First-principles data

formula	symmetry	case	method	remark	result
SrInAlGe₂(11-20)	#156	8.7 Å thick	optB88-vdW	doubtful: it includes the strain energy of another functional's geometry	surface energy per unit area 0.69 J/m^2
SrMg₂Ag(001)	#63	8.4 Å thick	HSE06	doubtful: it includes the strain energy of another functional's geometry	surface energy per unit area 0.75 J/m^2
ordered In₀.₂Al₀.₈N(100)	#82	14.2 Å thick	HISS	doubtful: it includes the strain energy of another functional's geometry	surface energy per unit area 3.83 J/m^2
CsKIn₂F₆	#146	-	SevenNet-l3i5 (machine-learned potential)	-	V/N 20.7 Å³/atom
NbCoSi	F-43m	-	revTPSS	-	harmonic mean of the directional hole effective masses 0.573 m_0
CoAgCu₃	#107	-	PBEsol	-	a 2.610 angstrom; length of lattice vector c 18.02 angstrom
Cu₂CdGeSTe₃	#8	I substitutional on Te (ITe) (site 1 of 2), substitution level 1/12	r2SCAN	-	a 8.582 angstrom; b 8.532 angstrom; length of lattice vector c 7.141 angstrom; mean distance between the dopant and its 4 nearest neighbours 2.896 angstrom; atomic volume change ΔΩ/Ω_0 1.607 %
TlHClBr(010)	#8	10.0 Å thick	HSE06	doubtful: it includes the strain energy of another functional's geometry	surface energy per unit area 0.05 J/m^2
NiCu5Al4	Cm	(010) surface, 4.1 Å film	PET-OMat-S (machine-learned potential)	-	surface energy per unit area 1.34 J/m^2
Sb₆SeTe₈	#12	freestanding sheet, 2-layer-thick film	rVV10	-	harmonic mean of the directional hole effective masses 0.205 m_0
Mg2NiO4	Imma	Cu substituting for Ni, 1 in 4	r²SCAN-L	-	net spin magnetic moment per cell 1.038 μ_B; largest on-site spin moment 0.403 μ_B
Rb4Al3InBi4H4	P3m1	-	LAK	doubtful: it includes the strain energy of another functional's geometry	mixing energy relative to RbInBiH and RbAlBiH in the P3m1 structure 2.407 meV atom⁻¹
Cd2Zn3Te5	Cm	Al substituting for Cd (site 2 of 2), 1 in 6	PET-OMat-S (machine-learned potential)	-	substitution energy 0.46 eV
Si4CGe3	Pmm2	Pb substituting for Si (site 8 of 8), 12.5% Pb	PBEsol	-	N(E) within ~0.4 eV of E_F 0.148 states/eV per atom
La₄SnSe₃(100)	#139	12.3 Å thick	HISS	-	WF 2.69 eV
ordered Sn₀.₀₆₂₅Si₀.₄₃₇₅Ge₀.₅	#115	Al substitutional on Si (AlSi) (site 3 of 4), substitution level 1/14	SevenNet-0 (machine-learned potential)	-	substitution energy -0.04 eV